Computed values

GaHg2AgS4 (space group I-42m, #121) / DFT-r2SCAN / computed band gap 0.5 eV